[GAM] Ca2NiN2 (space group I4/mmm, #139), In dopant on a Ni site (InNi), 1 in 6: computed energy gap between occupied and unoccupied states = 0.000 eV
[r²SCAN] Zn8Se3Te5 (space group Cm), Bi substituting for Te (site 5 of 5), 20% Bi: computed energy gap between occupied and unoccupied states = 0.000 eV
[r²SCAN] CrIn2SbO8 (space group Cmmm, #65) (remark: doubtful): computed energy gap between occupied and unoccupied states = 0.397 eV
[r²SCAN] ZrSnS3Se (space group Imm2, #44), Nb dopant on a Sn site (NbSn), 1 in 4: computed energy gap between occupied and unoccupied states = 0.000 eV
[PBEsol] Sr2HgPBi (space group P-1, #2): computed energy gap between occupied and unoccupied states = 0.000 eV
[HSE06] Na4AuCoO5 (space group Cmcm, #63), neutral Au monovacancy (VAu), 44-atom cell: computed energy gap between occupied and unoccupied states = 0.316 eV, net spin magnetic moment per cell = 15 μ_B, largest single-site spin moment (m_max) = 2.936 μ_B
[LDA+U] δ-strontium metasilicate, Fe dopant on a Si site (FeSi) (site 3 of 3), 1 in 6: computed energy gap between occupied and unoccupied states = 0.732 eV
[HSE06] ordered In0.75Al0.25N (space group P3m1, #156), Sn dopant on an Al site (SnAl) (site 2 of 2), 25% Sn: computed energy gap between occupied and unoccupied states = 0.000 eV
[r2SCAN0] atokite (Pd3Sn), Mo dopant on a Sn site (MoSn), 1 in 8: computed energy gap between occupied and unoccupied states = 0.000 eV, largest single-site spin moment (m_max) = 1.864 μ_B
[HSE06] Ga5Al3As4Sb4 (space group Cm), Hg substituting for Ga (site 4 of 5), 10% Hg: computed energy gap between occupied and unoccupied states = 0.000 eV
[HSE06+D3(BJ)] hexagonal gallium telluride (space group P6_3/mmc, #194), Lu dopant on a Te site (LuTe), 25% Lu: computed energy gap between occupied and unoccupied states = 0.000 eV
[r²SCAN] PbSe2 (lead diselenide) (space group I4/mcm, #140): computed energy gap between occupied and unoccupied states = 0.043 eV
[HSE06] Hg2ZnSTe2 (space group Cm, #8), As dopant on a Te site (AsTe) (site 2 of 4), 25% As: computed energy gap between occupied and unoccupied states = 0.000 eV
[HSE06] CaLa2RuO6 (space group P21/c), Ag substituting for Ca, 1 in 4: computed energy gap between occupied and unoccupied states = 0.533 eV, net spin magnetic moment per cell = 9 μ_B, largest single-site spin moment (m_max) = 1.876 μ_B
[TM] Ag2FeGeSe4 (space group Pmn21), neutral Ge interstitial, 32-atom cell: computed energy gap between occupied and unoccupied states = 0.000 eV
[HSE06] Hf2TiPd4As4 (space group P1, #1), Sc dopant on a Hf site (ScHf) (15-fold site), 1 in 6: computed energy gap between occupied and unoccupied states = 0.000 eV
[DSH] BaMnS2O8 (space group R-3), Cl substituting for O (3-fold site), 1 in 32: computed energy gap between occupied and unoccupied states = 4.263 eV, net spin magnetic moment per cell = 21 μ_B, largest single-site spin moment (m_max) = 4.568 μ_B
[HISS] ordered Ge0.875Si0.125 (space group Pm, #6), neutral Si monovacancy (VSi), 32-atom cell (remark: doubtful: the moment doesn't fit the electron count, so bands are partly filled on this k-mesh): computed energy gap between occupied and unoccupied states = 0.000 eV, net spin magnetic moment per cell = 0.750 μ_B, largest single-site spin moment (m_max) = 0.207 μ_B
[LDA] CdHg6Te7 (space group R3m), neutral Hg interstitial, 42-atom cell: computed energy gap between occupied and unoccupied states = 0.000 eV
[HISS] KIO3 (potassium iodate) (space group R3, #146), N dopant on an O site (NO) (site 2 of 4), 1 in 24: computed energy gap between occupied and unoccupied states = 3.208 eV, net spin magnetic moment per cell = 1 μ_B, largest single-site spin moment (m_max) = 0.693 μ_B
[LDA] Ga7P2As2Sb3 (space group P1, #1), Cd dopant on a Ga site (CdGa) (next to 4 Sb), 1 in 14: computed energy gap between occupied and unoccupied states = 0.000 eV
[DD-r2SCANH] Ba2P7Br (space group P2_1/m, #11), neutral P monovacancy (VP) (site 5 of 5), 40-atom cell: computed energy gap between occupied and unoccupied states = 1.209 eV, net spin magnetic moment per cell = 1 μ_B, largest single-site spin moment (m_max) = 0.200 μ_B
[HSE06] rhombohedral LaAlO3 (space group R-3c), Ru substituting for Al, 25% Ru: computed energy gap between occupied and unoccupied states = 1.845 eV, net spin magnetic moment per cell = 1 μ_B, largest single-site spin moment (m_max) = 0.694 μ_B
[r2SCAN+rVV10] Ti4AlN3 MAX phase, Cu dopant on a Ti site (CuTi) (6-fold site), 4.17% Cu: computed energy gap between occupied and unoccupied states = 0.000 eV